DFT results

crystal & space group & case & functional & remark & surface energy [J/m2] \\
\hline
Ba2AuP & Fm-3m & (110) surface, 16.5 Å film & optB86b-vdW & doubtful: it includes the strain energy of another functional's geometry & 0.68 \\